First-principles data

r2SCAN meta-GGA run on La₁₆SbSi₁₁ (space group P-4, No. 81) finished: calculated band gap = 0.00 eV
r2SCAN meta-GGA run on AcSnO (space group P4/nmm), (102) surface finished: surface energy = 0.67 J/m2
HSE06 hybrid DFT run on Al₂GaInO₆ (space group C2/c, No. 15) finished: calculated least direct gap = 3.54 eV, calculated band gap with spin-orbit coupling = 3.54 eV
vdW-DF-cx run on Hf3Se2 (space group I4/mmm) finished: calculated band gap = 0.00 eV